Computed values

At the DFT (r2SCAN) level, hexagonal NdCdGa (P$\bar{6}$2m) shows a wavelength of the dip in reflectivity of 700 nm and a reflectance at the dip of 53 %.
According to DFT (r2SCAN), orthorhombic Rh$_2$AlSi (Cmcm) has a wavelength of the dip in reflectivity of 600 nm and a reflectance at the dip of 37 %.
At the DFT (r2SCAN) level, BaTa2As2 (I4/mmm) shows a wavelength of the dip in reflectivity of 570 nm and a reflectance at the dip of 32 %.
According to DFT (r2SCAN), cubic FeCoIrAl (F$\bar{4}$3m) has a wavelength of the dip in reflectivity of 420 nm and a reflectance at the dip of 49 %.
At the DFT (r2SCAN) level, Fe2Si (P4/mmm) shows a wavelength of the dip in reflectivity of 490 nm and a reflectance at the dip of 49 %.
At the DFT (r2SCAN) level, Ir2Ga5 (C2/c) shows a wavelength of the dip in reflectivity of 520 nm and a reflectance at the dip of 48 %.
At the DFT (r2SCAN) level, Ca2AuGa4Al3 (P-4m2) shows a wavelength of the dip in reflectivity of 620 nm and a reflectance at the dip of 55 %.
At the r2SCAN+rVV10 level, tetragonal La$_4$Pd$_3$Bi$_8$ (P$\bar{4}$m2) shows a wavelength of the dip in reflectivity of 470 nm and a reflectance at the dip of 40 %.
At the DFT (r2SCAN) level, tetragonal Hf$_8$Al (I4/mmm) shows a wavelength of the dip in reflectivity of 410 nm and a reflectance at the dip of 45 %.
According to DFT (r2SCAN), orthorhombic ScNiZn (Cmcm) has a wavelength of the dip in reflectivity of 420 nm and a reflectance at the dip of 47 %.
According to DFT (r2SCAN), Ca3Cu4Sn4 (C2/m) has a wavelength of the dip in reflectivity of 400 nm and a reflectance at the dip of 39 %.
According to DFT (r2SCAN), orthorhombic ScRhP (Pnma) has a wavelength of the dip in reflectivity of 550 nm and a reflectance at the dip of 43 %.
According to DFT (r2SCAN), trigonal CaAgZn$_2$Al$_2$ (P$\bar{3}$m1) has a wavelength of the dip in reflectivity of 420 nm and a reflectance at the dip of 56 %.
According to DFT (r2SCAN), hexagonal BaAg$_6$Se$_4$ (P$\bar{6}$m2) has a wavelength of the dip in reflectivity of 750 nm and a reflectance at the dip of 28 %.
At the DFT (r2SCAN) level, hexagonal ScNi$_2$Cu$_3$ (P6/mmm) shows a wavelength of the dip in reflectivity of 480 nm and a reflectance at the dip of 55 %.
At the DFT (r2SCAN) level, monoclinic Ti$_8$C$_4$N$_3$ (C2/m) shows a wavelength of the dip in reflectivity of 490 nm and a reflectance at the dip of 37 %.
At the r2SCAN+rVV10 level, tetragonal InSnSe$_2$ (I4mm) shows a wavelength of the dip in reflectivity of 600 nm and a reflectance at the dip of 38 %.
According to DFT (r2SCAN), cubic MgFe$_5$ (F$\bar{4}$3m) has a wavelength of the dip in reflectivity of 440 nm and a reflectance at the dip of 54 %.
At the DFT (r2SCAN) level, trigonal Co$_2$Al$_2$Ge (P$\bar{3}$m1) shows a wavelength of the dip in reflectivity of 470 nm and a reflectance at the dip of 33 %.
At the DFT (r2SCAN) level, tetragonal ZrMoN (P4/nmm) shows a wavelength of the dip in reflectivity of 570 nm and a reflectance at the dip of 40 %.
According to DFT (r2SCAN), rhombohedral Pd$_3$Te$_2$ (R32) has a wavelength of the dip in reflectivity of 620 nm and a reflectance at the dip of 55 %.
At the DFT (r2SCAN) level, cubic MgTiRhZn (F$\bar{4}$3m) shows a wavelength of the dip in reflectivity of 390 nm and a reflectance at the dip of 43 %.
At the DFT (r2SCAN) level, orthorhombic YAlSi (Cmcm) shows a wavelength of the dip in reflectivity of 550 nm and a reflectance at the dip of 51 %.
At the DFT (r2SCAN) level, tetragonal NbAu$_4$Zn$_3$ (P4/mmm) shows a wavelength of the dip in reflectivity of 580 nm and a reflectance at the dip of 55 %.